crystal  symmetry  case  functional  remark  ionization energy [eV]
SrInAlTe4  -  film with its surfaces parallel to the (100) planes, ≈12-Å-thick layer with the outermost Te substituted by S, indices in the ordered crystal's lattice basis  r2SCAN  -  5.8
MoTlOCl4  -  two-dimensional crystal  HSE03  -  7.1
InGa2Te3  Cm  sheet, 2 layers  r2SCAN+rVV10  -  5.2
CaTi2WO8  C2/m  (100) slab, film 3.5 angstroms in thickness  PBEsol  -  4.9
BaCdOS  -  film with its surfaces parallel to the (11-20) planes, ≈8-Å-thick layer with the outermost Ba substituted by Ca, indices in the ordered crystal's lattice basis  PBEsol  -  5.4
ordered InAs0.5Sb0.5  I-42d  (110) slab, film 13.4 angstroms in thickness  r2SCAN  -  4.9
CaMg5As4  P-3m1  (11-20) surface, 6.4 Å film  r2SCAN+D4  -  4.7
HfSn2S4Se2  C2/m  two-dimensional crystal, 3L  rVV10  -  6.2
HPbOI  -  phosphorus atom occupying an oxygen lattice site in a sheet, 16.7% P doping  HSE06  -  5.8
Rb3AuI2  I4/mmm  (100) surface, 10.2 Å film  r2SCAN  -  5.0
ZnBi2O6  P-31m  (11-20) surface, 10.9 Å film  HSE06  -  8.9
Ba2PbF6  Immm  (100) slab, film 6.4 angstroms in thickness  r2SCAN  -  5.9
Mg2Zn3STe4  R3m  (11-20) slab, film 8.6 angstroms in thickness  r2SCAN  -  5.6
SnPt3S4Se4  Cm  two-dimensional crystal, 2L  LDA  doubtful  5.9
antiferroelectric KCN  -  (001) slab, film 10.5 angstroms in thickness  HSE06  -  7.4
ordered Mg0.5Zn0.5Te  Pna21  (010) slab, film 17.7 angstroms in thickness  PBEsol+D3(BJ)  -  5.5
NaInSi2O6  C2/c  (001) slab, film 7.7 angstroms in thickness  PBEsol  -  5.7
Pb2SnS3  Pmmn  (010) slab, film 6.2 angstroms in thickness  r2SCAN  -  4.0
InSbSe3  Pnma  (100) slab, film 5.0 angstroms in thickness  r2SCAN  -  5.5
CsLaTe2  R3m  (11-20) slab, film 9.3 angstroms in thickness  SG4  -  4.2
Sc2InN3  Cmcm  (001) slab, film 6.8 angstroms in thickness  PBEsol  -  4.2
Sr2RuH6  Fm-3m  (110) slab, film 10.6 angstroms in thickness  HSE06  -  4.7
Ce2N2Se  P-3m1  (11-20) slab, film 5.8 angstroms in thickness  PBEsol  -  4.1
CdHgTe2  I-42d  (110) surface, 11.5 Å film  HISS  -  5.7